Simulation summary

| crystal | symmetry | system | functional | remark | result |
|---|---|---|---|---|---|
| monoclinic lanthanum yttrium tantalum oxide LaYTa2O8 | C2 | - | r²SCAN | - | E_f -3.57 eV atom⁻¹ |
| Ba2SnWS6 | Pmn21 | - | PBEsol | - | V/N 24.8 Å^3/atom |
| Ga8N3Sb5 | P3m1 | - | r²SCAN | - | E_f 0.13 eV atom⁻¹ |
| rhombohedral Cd2SSe | R-3m | +4.5% shear strain between [1-100] and [11-20] | PBEsol+D3 | - | elastic strain energy 4.854 meV/atom; stress in shear 1.739 GPa |
| tetragonal Ac2HfN2Te2 | I4/mmm | - | r²SCAN | - | E_f -1.84 eV atom⁻¹ |
| orthorhombic intermetallic Cu2Au6In | Immm | - | SevenNet-l3i5 (machine-learned potential) | doubtful: it relaxed to a cell whose proportions differ from the given one's by over 8% | V/N 17.3 Å^3/atom |
| rhombohedral Ta5C3Sb2 | R-3m | - | PBEsol | - | calculated electronic band gap 0.00 eV |
| trigonal intermetallic Ag7Ga2 | P-3m1 | - | MS0 | doubtful: it includes the strain energy of another functional's geometry | E_f -0.02 eV atom⁻¹ |
| triclinic C10H22MnN4O16P4 | P-1 | - | HSE06 | - | largest local magnetic moment (spin contribution) 4.433 Bohr magnetons |
| tetragonal platinum aluminum oxide PtAlO4 | I41md | - | PET-OMAD-S (machine-learned potential) | - | V/N 9.8 Å^3/atom |
| orthorhombic C2Cl4N3P | Cmcm | -1.5% biaxial strain in the (010) plane | MS1 | - | calculated E_g^dir 4.154 eV |
| FePt4Ni4 | I4/mmm | -2.4% uniaxial strain along [100] | PBEsol | - | calculated electronic band gap 0.00 eV |
| C8H6N2O2Se4 | P-1 | at 1.5 GPa | rVV10 | doubtful: the gap is so narrow that the bands may be inverted | effective mass of electrons 0.66 m0 |
| hexagonal iridium antimonide IrSb | P63mc | - | LDA | - | E_f 0.34 eV atom⁻¹ |
| tetragonal cadmium zinc telluride CdZnTe2 | P-4m2 | +1% uniaxial strain along [110] | PET-OMAD-S (machine-learned potential) | - | elastic strain energy 0.306 meV/atom; uniaxial normal stress (compression negative) 0.320 GPa |
| C8H4P2 | P21/c | - | TASK | doubtful | effective mass of electrons 1.56 m0 |